Simulation summary

Compound; Symmetry; Case; Functional; Result
MgBe2SeS2; #9; +2.4% [001] uniaxial strain, lateral dimensions fixed; CHGNet 0.3.0+D3(BJ) (machine-learned potential); minimum optical phonon frequency ω_min at the Γ point (imaginary modes negative) 74.12 cm⁻¹
La3CoSn; #221; (111) in-plane biaxial strain of -1.6%; DFT (PBEsol); minimum optical phonon frequency ω_min at the Γ point (imaginary modes negative) 60.29 cm⁻¹
NiCuTe; #216; under 15 GPa; SevenNet-l3i5 (machine-learned potential); minimum optical phonon frequency ω_min at the Γ point (imaginary modes negative) 123.6 cm⁻¹
YInSTe; #160; -; r2SCAN meta-GGA; "minimum optical phonon frequency ω_min at the Γ point (imaginary modes negative) 55.35 cm⁻¹; κ_ph ∥ c at room temperature 0.745 W/(m·K)"
KN3; R-3m; -; DFT-LDA; minimum optical phonon frequency ω_min at the Γ point (imaginary modes negative) 142.6 cm⁻¹
Ga2TeS; #186; (0001) in-plane biaxial strain of +1.6%; rVV10; minimum optical phonon frequency ω_min at the Γ point (imaginary modes negative) 17.13 cm⁻¹
Ge5Si3; #6; biaxially strained by +3.6% in the (001) plane, cell otherwise fixed; GFN1-xTB (tight binding); minimum optical phonon frequency ω_min at the Γ point (imaginary modes negative) 60.73 cm⁻¹
Ga2AlPSb2; #156; -; HSE06 hybrid DFT; minimum optical phonon frequency ω_min at the Γ point (imaginary modes negative) 47.98 cm⁻¹
cerium oxyselenide; #164; -; DFT (PBEsol); minimum optical phonon frequency ω_min at the Γ point (imaginary modes negative) 108.8 cm⁻¹
MnCo4Ga3; #166; (0001) in-plane biaxial strain of -2.4%; SevenNet-0 (machine-learned potential); minimum optical phonon frequency ω_min at the Γ point (imaginary modes negative) 117.6 cm⁻¹
MgGeS2; #166; -; PET-OMat-S (machine-learned potential); minimum optical phonon frequency ω_min at the Γ point (imaginary modes negative) 59.03 cm⁻¹
zinc blende cupric oxide; -; uniaxially strained by -1.2% along [110]; HSE06 hybrid DFT; minimum optical phonon frequency ω_min at the Γ point (imaginary modes negative) 222.4 cm⁻¹
cubic perovskite strontium ferrate(IV); #221; uniaxially strained by +1.5% along [001]; HISS; minimum optical phonon frequency ω_min at the Γ point (imaginary modes negative) 166.1 cm⁻¹
oxygen difluoride; #141; under 0.5 GPa; PBEsol+D3; minimum optical phonon frequency ω_min at the Γ point (imaginary modes negative) 36.29 cm⁻¹
CaMgSe2; #160; -; DFT (PBEsol); "minimum optical phonon frequency ω_min at the Γ point (imaginary modes negative) 103.4 cm⁻¹; average electronic part of the relative permittivity 6.338; n_∞ (orientational average) 2.518; Δn (n_e − n_o) 0.098"
MgHgC4N4S4; #82; at the lattice parameters of CdHgC4N4S4; DFT (PBEsol); "minimum optical phonon frequency ω_min at the Γ point (imaginary modes negative) 35.67 cm⁻¹; average electronic part of the relative permittivity 3.249; n_∞ (orientational average) 1.802; Δn (n_e − n_o) -0.149"